Calculated properties

When the etch reaction MgF2(s) + Htfac(g) → MgF(tfac)(g) + HF(g) (tfac = trifluoroacetylacetonate) of bulk MgF2 (space group P42/mnm) is calculated with HSE06-D3(BJ)//r²SCAN+rVV10 (remark: only r2SCAN+rVV10 has a lab check's verdict), the ΔE_overall per atom removed is 3.34 eV.

We ran ωB97M-V//r²SCAN+rVV10 on the reaction Zr* + 4 F* + THF(g) → ZrF4(THF)(g) at the added Zr atom (originally bonded to 6 F) on β-ZrF₄(100) with one additional formula unit of ZrF₄ (periodic surface cell, 1.54 nm² in area) (remark: not checked against measurements) and found that its ΔE_overall per atom removed is 1.01 eV.

When the reaction Zr* + 4 F* + 4 Si(CH3)3(OCH3)(g) → Zr vacancy + Zr(OCH3)4(g) + 4 SiF(CH3)3(g) at a top Zr atom (originally bonded to 6 F) on β-ZrF4(-111) (1.80 nm² cell) is calculated with HSE06-D3(BJ)//r²SCAN+rVV10 (remark: r2SCAN+rVV10 missed its lab check on which materials etch), the ΔE_overall per atom removed is 2.12 eV.

We ran ωB97M-V//r²SCAN+rVV10 on the reaction Zn* + 2 F* + 2 Hdmae(g) → Zn vacancy + Zn(dmae)2(g) + 2 HF(g) (dmae = 2-dimethylaminoethoxide) at a top Zn atom (originally bonded to 5 F) on ZnF2(110) (1.65 nm² cell) (remark: r2SCAN+rVV10 missed its lab check on which materials etch) and found that its ΔE_overall per atom removed is 3.50 eV.

We ran rev-vdW-DF2//r²SCAN+rVV10 on the etch reaction CuCl(s) + SMe2(g) → CuCl(SMe2)(g) of bulk CuCl (space group F-43m) (remark: only r2SCAN+rVV10 has a lab check's verdict) and found that its ΔE_overall per atom removed is 0.30 eV.

We ran rev-vdW-DF2//r²SCAN+rVV10 on the reaction Al* + 3 F* + 3 Hacnac(g) → Al vacancy + Al(acnac)3(g) + 3 HF(g) (acnac = 4-iminopent-2-en-2-olate) at a top Al atom (originally bonded to 6 F) on alpha-AlF₃ (01-12), 6-fold coordinated site (periodic surface cell, 1.92 nm² in area) (remark: r2SCAN+rVV10 missed its lab check on which materials etch) and found that its ΔE_overall per atom removed is 4.62 eV.

We ran HSE06-D3(BJ)//r²SCAN+rVV10 on the etch reaction 1/2 Ga2O3(s) + 3 HCl(g) + PEt3(g) → GaCl3(PEt3)(g) + 1.5 H2O(g) of Ga₂O₃(s) (space group C2/m) (remark: only r2SCAN+rVV10 has a lab check's verdict) and found that its ΔE_overall per atom removed is -1.94 eV.

We ran r²SCAN+rVV10 on the etch reaction MnCl2(s) + 2 PF3(g) → MnCl2(PF3)2(g) of MnCl₂(s) (space group R-3m) and found that its ΔE_overall per atom removed is 1.51 eV.

When the etch reaction CaO(s) + 2 Htfac(g) → Ca(tfac)2(g) + H2O(g) (tfac = trifluoroacetylacetonate) of CaO(s) (space group Fm-3m) is calculated with RPBE//r²SCAN+rVV10 (remark: only r2SCAN+rVV10 has a lab check's verdict), the ΔE_overall per atom removed is -0.62 eV.

When the etch reaction YF3(s) + 2 HI(g) → YFI2(g) + 2 HF(g) of YF₃(s) (space group Pnma) is calculated with RPBE//r²SCAN+rVV10 (remark: only r2SCAN+rVV10 has a lab check's verdict), the ΔE_overall per atom removed is 2.87 eV.

We ran RPBE//r²SCAN+rVV10 on the reaction Y* + 3 F* + 3 HCOOH(g) → Y vacancy + Y(HCOO)3(g) + 3 HF(g) at a top Y atom (originally bonded to 3 O and 3 F) on fluorinated (111) surface of cubic bixbyite Y₂O₃, 3.1 F atoms/nm² (periodic surface cell, 1.94 nm² in area) (remark: r2SCAN+rVV10 missed its lab check on which materials etch) and found that its ΔE_overall per atom removed is 6.03 eV.

When the etch reaction LiF(s) + Hdmae(g) → Li(dmae)(g) + HF(g) (dmae = 2-dimethylaminoethoxide) of LiF(s) (space group Fm-3m) is calculated with rev-vdW-DF2//r²SCAN+rVV10 (remark: only r2SCAN+rVV10 has a lab check's verdict), the ΔE_overall per atom removed is 3.10 eV.

When the reaction Ni* + 2 Cl* + H(Me2amd)(g) → NiCl(Me2amd)(g) + HCl(g) (Me2amd = N,N'-dimethylacetamidinate) at the added Ni atom (originally bonded to 4 Cl) on NiCl2(10-14) with one added NiCl2 unit (1.44 nm² cell) is calculated with r²SCAN+rVV10 (remark: this method missed its lab check on which materials etch), the ΔE_overall per atom removed is 1.53 eV.

When the etch reaction LaCl3(s) + C2H6(g) → LaCl2(C2H5)(g) + HCl(g) of LaCl₃(s) (space group P63/m) is calculated with HSE06-D3(BJ)//r²SCAN+rVV10 (remark: only r2SCAN+rVV10 has a lab check's verdict), the ΔE_overall per atom removed is 6.22 eV.

We ran r²SCAN+rVV10 on the reaction Al* + 3 iPrOH(g) → Al vacancy holding 3 H + Al(OiPr)3(g) at a top Al atom (originally bonded to 3 O) on bare α-Al2O3(0001) (1.37 nm² cell) (remark: this method missed its lab check on which materials etch) and found that its ΔE_overall per atom removed is -0.53 eV.

We ran HSE06-D3(BJ)//r²SCAN+rVV10 on the reaction Hf* + 4 F* + 4 HBr(g) → Hf vacancy + HfBr4(g) + 4 HF(g) at a top Hf atom (originally bonded to 6 F; already out on the surface, 6.3 Å from its lattice site) on fluorinated monoclinic HfO2(-111), with 18.3 F per nm² (in a rebuilt form of the surface, 1.31 nm² cell) (remark: r2SCAN+rVV10 missed its lab check on which materials etch; the surface has many rebuilt forms, and lower ones may exist; the surface is metastable, as it has a lower form) and found that its ΔE_overall per atom removed is 2.87 eV.

We ran r²SCAN+rVV10 on the etch reaction LaF3(s) + 2 Hacnac(g) → LaF(acnac)2(g) + 2 HF(g) (acnac = 4-iminopent-2-en-2-olate) of bulk LaF3 (space group P-3c1) and found that its ΔE_overall per atom removed is 4.76 eV.

We ran HSE06-D3(BJ)//r²SCAN+rVV10 on the reaction Sr* + 2 F* + NH3(g) → Sr vacancy + SrF2(NH3)(g) at a top Sr atom (originally bonded to 7 F) on (111) surface of SrF₂ (periodic surface cell, 1.29 nm² in area) (remark: not checked against measurements) and found that its ΔE_overall per atom removed is 5.81 eV.

When the etch reaction ScF3(s) + 2 NH3(g) → ScF(NH2)2(g) + 2 HF(g) of ScF₃(s) (space group Pm-3m) is calculated with RPBE//r²SCAN+rVV10 (remark: only r2SCAN+rVV10 has a lab check's verdict), the ΔE_overall per atom removed is 5.12 eV.

We ran rev-vdW-DF2//r²SCAN+rVV10 on the etch reaction BaF2(s) + 2 H(Me2amd)(g) → Ba(Me2amd)2(g) + 2 HF(g) (Me2amd = N,N'-dimethylacetamidinate) of bulk BaF2 (space group Fm-3m) (remark: only r2SCAN+rVV10 has a lab check's verdict) and found that its ΔE_overall per atom removed is 5.12 eV.

We ran HSE06-D3(BJ)//r²SCAN+rVV10 on the etch reaction PdCl2(s) + H(Me2amd)(g) → PdCl(Me2amd)(g) + HCl(g) (Me2amd = N,N'-dimethylacetamidinate) of bulk PdCl2 (space group Pnnm) (remark: only r2SCAN+rVV10 has a lab check's verdict) and found that its ΔE_overall per atom removed is 2.41 eV.

When the reaction Ga* + 3 F* + TMEDA(g) → Ga vacancy + GaF3(TMEDA)(g) (TMEDA = tetramethylethylenediamine) at a top Ga atom (originally bonded to 6 F) on GaF₃(01-12) surface at a six-coordinate site (periodic surface cell, 2.01 nm² in area) is calculated with ωB97M-V//r²SCAN+rVV10 (remark: not checked against measurements), the ΔE_overall per atom removed is 2.12 eV.

We ran HSE06-D3(BJ)//r²SCAN+rVV10 on the reaction Cu* + 2 Cl* + 2 iPrOH(g) → Cu vacancy + Cu(OiPr)2(g) + 2 HCl(g) at a top Cu atom (originally bonded to 4 Cl) on CuCl2(001) (1.67 nm² cell) (remark: r2SCAN+rVV10 missed its lab check on which materials etch; a lower magnetic state may exist; its electronic state is in doubt) and found that its ΔE_overall per atom removed is 5.20 eV.

When the reaction In* + 3 F* + Htfac(g) → In vacancy + InF2(tfac)(g) + HF(g) (tfac = trifluoroacetylacetonate) at a top In atom (originally bonded to 3 O and 3 F) on fluorinated bixbyite In2O3(111), with 3.4 F per nm² (1.78 nm² cell) is calculated with HSE06-D3(BJ)//r²SCAN+rVV10 (remark: r2SCAN+rVV10 missed its lab check on which materials etch), the ΔE_overall per atom removed is 5.33 eV.

We ran HSE06-D3(BJ)//r²SCAN+rVV10 on the etch reaction MgO(s) + 2 HCl(g) + DME(g) → MgCl2(DME)(g) + H2O(g) (DME = 1,2-dimethoxyethane) of MgO(s) (space group Fm-3m) (remark: only r2SCAN+rVV10 has a lab check's verdict) and found that its ΔE_overall per atom removed is -0.16 eV.

When the reaction Pb* + 2 F* + 2 C2H6(g) → Pb vacancy + Pb(C2H5)2(g) + 2 HF(g) at a top Pb atom (originally bonded to 7 F) on beta-PbF₂ (111) (periodic surface cell, 1.35 nm² in area) is calculated with HSE06-D3(BJ)//r²SCAN+rVV10 (remark: r2SCAN+rVV10 missed its lab check on which materials etch; may include a rearrangement of the surface; the vacancy's form may be peculiar to r2SCAN+rVV10), the ΔE_overall per atom removed is 6.10 eV.

We ran RPBE//r²SCAN+rVV10 on the etch reaction SnF4(s) + 3 Hacnac(g) → SnF(acnac)3(g) + 3 HF(g) (acnac = 4-iminopent-2-en-2-olate) of SnF₄(s) (space group I4/mmm) (remark: only r2SCAN+rVV10 has a lab check's verdict) and found that its ΔE_overall per atom removed is 1.24 eV.

We ran HSE06-D3(BJ)//r²SCAN+rVV10 on the reaction La* + 3 HCl(g) + pyridine(g) → La vacancy holding 3 H + LaCl3(py)(g) (py = pyridine) at a top La atom (originally bonded to 6 O) on hexagonal La₂O₃(0001) with no adsorbed species (periodic surface cell, 1.20 nm² in area) (remark: not checked against measurements) and found that its ΔE_overall per atom removed is -2.38 eV.

We ran HSE06-D3(BJ)//r²SCAN+rVV10 on the etch reaction InF3(s) + CF3COOH(g) → InF2(CF3COO)(g) + HF(g) of bulk InF3 (space group R-3c) (remark: only r2SCAN+rVV10 has a lab check's verdict) and found that its ΔE_overall per atom removed is 2.81 eV.

We ran rev-vdW-DF2//r²SCAN+rVV10 on the etch reaction FeCl2(s) + 2 Hhfac(g) → Fe(hfac)2(g) + 2 HCl(g) of FeCl₂(s) (space group C2/m) (remark: only r2SCAN+rVV10 has a lab check's verdict) and found that its ΔE_overall per atom removed is 1.08 eV.

We ran rev-vdW-DF2//r²SCAN+rVV10 on the reaction W* + 6 CO(g) → W(CO)6(g) at the added W atom (originally bonded to 4 W) on adatom-bearing W(110) (periodic surface cell, 1.77 nm² in area) (remark: not checked against measurements) and found that its ΔE_overall per atom removed is -5.95 eV.

When the reaction Cu* + HCl(g) + 2 CO(g) → Cu vacancy holding 1 H + CuCl(CO)2(g) at a top Cu atom (originally bonded to 1 O) on bare Cu₂O(111) surface (periodic surface cell, 1.24 nm² in area) is calculated with r²SCAN+rVV10 (remark: not checked against measurements; its electronic state is in doubt), the ΔE_overall per atom removed is -1.22 eV.